DFT results

| compound | symmetry | theory | result |
|---|---|---|---|
| Al2STe2 | Imm2 | AFQMC | cohesive energy 3.771 eV per atom |
| intermetallic AgAuIn4 | P4/mmm | PET-OMat-S (machine-learned potential) | VRH shear modulus G 17.40 GPa; VRH Young's modulus 46.35 GPa; elastic stiffness coefficient c11 70.07 GPa; elastic stiffness coefficient c12 31.73 GPa; elastic stiffness coefficient c13 36.44 GPa; elastic stiffness coefficient c33 64.83 GPa |